Computed values

[transition-state theory on optB88-vdW//r²SCAN+rVV10] clean TiN(100) surface, MoO2Cl2 adsorbed on a full inhibitor layer of aniline (bound by aniline → C6H6N* + ½ H2; 4.5 per nm²), 1.78 nm² surface unit cell, gas-phase pressure of 10 Pa (remark: not checked against measurements; it binds more strongly between the inhibitors; its electronic state is in doubt; with estimated vibrations): log10 of the equilibrium fractional coverage by the intact molecule, ignoring reactions (400 °C) = -9.7
[r²SCAN + a Boltzmann size-effect model] Ti2AlC MAX phase [P63/mmc], (10-10) top surface, current in that plane and perpendicular to [-12-10], single crystal with fully diffuse surfaces (remark: not checked against measurements; its bulk resistivity comes from a calculation that missed its lab check): square-wire resistivity at 295 K (5 nm wide) = 83.9 μΩ cm, square-wire resistivity at 295 K (10 nm wide) = 61.7 μΩ cm, square-wire resistivity at 295 K (20 nm wide) = 48.1 μΩ cm
[HSE06 at r²SCAN's lattice] 4H-SiC [P63mc], B on C's site next to Cl on C's site, 4H polytype, charge 0, C1 symmetry: mean distance from B to 3 Si neighbours (for the defect's B) = 1.891 Å
[PBEsol ΔSCF on r²SCAN+rVV10 geometries] OH-terminated amorphous HfO2 (6.7 OH nm⁻²), F atom (bonded to 2 Hf of the surface) of reacted F2 (split into 2 × F (on Hf)), at a coverage of 0.84/nm² (remark: not checked against measurements; one small patch, and a learned potential made the glass; other products may be lower): core-level F 1s binding-energy shift (relative to F bonded to F in gaseous F2) = -7.47 eV